First-principles data

At the rev-vdW-DF2//r2SCAN+rVV10 level, the reaction InCH3(g) → InCH3* (adsorption of a growth species) on clean InN(10-10) surface (1.61 nm² cell) (remark: not checked against measurements) shows an energy change on adsorption ΔE of -2.28 eV. At the rev-vdW-DF2 on r2SCAN+rVV10 geometries level, one CO molecule on free-standing graphene with a hexavacancy formed by removing one six-membered ring (remark: r2SCAN+rVV10 missed its lab check on the few such cases measured; the molecule can also react with the sheet) shows a physisorption energy (negative if bound) of -0.129 eV. At the BEEF-vdW on rescaled rev-vdW-DF2 geometries level, atomic N on the Al-terminated γ-TiAl(110) surface (indices of the four-atom cell, 1.5 N atoms/nm², most stable site) (remark: the same calculation in rev-vdW-DF2 missed its lab check on pure metals) shows an energy change on dissociating gaseous NH3 into one N adatom and 3/2 H2(g) (negative if energy is released) of -1.03 eV. At the HSE06-D3(BJ)//r2SCAN+rVV10 level, the reaction As4(g) → As4* (adsorption of a growth species) on clean InAs(111)B-2×2 (1.92 nm² cell) (remark: not checked against measurements) shows an energy change on adsorption ΔE of -0.95 eV. At the HSE06-D3(BJ) on r2SCAN+rVV10 geometries level, one Ne atom on free-standing monolayer 1H-MoS2 with a vacancy of one Mo and three of its S neighbours (cut from the upper face) (remark: r2SCAN+rVV10 missed its lab check on the few such cases measured; the defect has reconstructed, with an atom moved to another site) shows an E_ads,phys (upper side, < 0 if bound) of -0.071 eV and an adsorption energy (in its physisorption well on the way out below, negative if bound) of -0.069 eV. At the rev-vdW-DF2 level, atomic P on the Pt(111) surface (2.1 P atoms/nm², most stable site) (remark: this method missed its lab check on pure metals) shows an energy change on dissociating gaseous PH3 into one P adatom and 3/2 H2(g) (negative if energy is released) of -2.43 eV. At the RPBE-D3(0) on r2SCAN+rVV10 geometries level, O2 (one molecule) on pristine free-standing single-layer InSe (remark: r2SCAN+rVV10 missed its lab check on the few such cases measured; the molecule can also react with the sheet) shows a physisorption energy (negative if bound) of -0.073 eV. At the rev-vdW-DF2 level, the B adatom on the mixed Si/Ti-terminated TiSi(210) surface (axes b < c < a, 1.0 B atoms/nm², most stable site) (remark: this method missed its lab check on pure metals) shows an energy change on dissociating gaseous BH3 into one B adatom and 3/2 H2(g) (negative if energy is released) of 0.47 eV. According to rev-vdW-DF2 on r2SCAN+rVV10 geometries, one Ar atom on free-standing monolayer h-BN with a 16-atom hole (four rings, fused as in pyrene) whose 10 rim atoms each carry one H (the relaxed defect's two sides differ, and one is called the upper) (remark: r2SCAN+rVV10 missed its lab check on the few such cases measured) has an adsorption energy (in its physisorption well on the way in from above, negative if bound) of -0.102 eV. At the r2SCAN+rVV10 on rescaled rev-vdW-DF2 geometries level, atomic N on the Mo/Si-terminated tetragonal MoSi2(110) surface (1.9 N atoms/nm², most stable site) (remark: the same calculation in rev-vdW-DF2 missed its lab check on pure metals) shows an energy change on dissociating gaseous NH3 into one N adatom and 3/2 H2(g) (negative if energy is released) of -0.46 eV. According to BEEF-vdW on rescaled rev-vdW-DF2 geometries, C(ads) on the Mo (111) facet (1.9 C atoms/nm², most stable site) (remark: the same calculation in rev-vdW-DF2 missed its lab check on pure metals) has an adsorption energy E_ads of C referenced to CH4(g) − 2 H2(g) (negative when exothermic) of 1.27 eV. At the r2SCAN+rVV10 level, the reaction P2(g) → P2* (adsorption of a growth species) on clean GaP(110) (1.25 nm² cell) (remark: not checked against measurements) shows an adsorption energy, negative values indicate binding of -1.25 eV. At the rev-vdW-DF2 level, B(ads) on the Cu (100) facet (1.7 B atoms/nm², most stable site) (remark: this method missed its lab check on pure metals) shows an energy change on dissociating gaseous BH3 into one B adatom and 3/2 H2(g) (negative if energy is released) of -0.10 eV. At the HSE06-D3(BJ) on r2SCAN+rVV10 geometries level, one CO molecule on free-standing monolayer h-BN with a triangular 16-atom hole (ten B and six N) whose 12 rim atoms are replaced by O (the relaxed defect's two sides differ, and one is called the upper) (remark: r2SCAN+rVV10 missed its lab check on the few such cases measured) shows an E_ads,phys (upper side, < 0 if bound) of -0.110 eV. According to rev-vdW-DF2//r2SCAN+rVV10, the reaction InCH3(g) → InCH3* (adsorption of a growth species) on clean AlSb(110) (1.61 nm² cell) (remark: not checked against measurements) has an energy change on adsorption ΔE of -1.59 eV. According to rev-vdW-DF2, atomic C on the Ni-terminated δ-Ni2Si(100) surface (axes b < a < c, 1.9 C atoms/nm², most stable site) (remark: this method missed its lab check on pure metals; the clean slab may be magnetic) has an adsorption energy E_ads of C referenced to CH4(g) − 2 H2(g) (negative when exothermic) of 2.49 eV. According to RPBE on rescaled rev-vdW-DF2 geometries, F(ads) on the Ir (100) facet (1.7 F atoms/nm², most stable site) (remark: the same calculation in rev-vdW-DF2 missed its lab check on pure metals; the real surface reconstructs, unlike this one) has an E_ads of F vs. HF(g) − ½ H2(g), negative if exothermic of 0.24 eV. According to rev-vdW-DF2, atomic B on the Si-terminated NiSi2(111) surface (2.0 B atoms/nm², most stable site) (remark: this method missed its lab check on pure metals) has an energy change on dissociating gaseous BH3 into one B adatom and 3/2 H2(g) (negative if energy is released) of 0.83 eV. According to r2SCAN+rVV10 on rescaled rev-vdW-DF2 geometries, atomic S on the stepped Ru(10-15) surface (1.0 S atoms/nm², most stable site) (remark: the same calculation in rev-vdW-DF2 missed its lab check on pure metals) has a binding energy of S on the surface with respect to gaseous H2S − H2 (negative when exothermic) of -3.00 eV. According to BEEF-vdW on rescaled rev-vdW-DF2 geometries, the P adatom on the Al-terminated Al3Ti(110) surface (1.4 P atoms/nm², most stable site) (remark: the same calculation in rev-vdW-DF2 missed its lab check on pure metals) has an energy change on dissociating gaseous PH3 into one P adatom and 3/2 H2(g) (negative if energy is released) of -0.95 eV. At the r2SCAN+rVV10 on rescaled rev-vdW-DF2 geometries level, atomic C on the Si-terminated C49-TiSi2(021) surface (axes a < c < b, 1.2 C atoms/nm², most stable site) (remark: the same calculation in rev-vdW-DF2 missed its lab check on pure metals; the real surface would probably be partly covered by its own adatoms) shows an adsorption energy E_ads of C referenced to CH4(g) − 2 H2(g) (negative when exothermic) of 1.39 eV.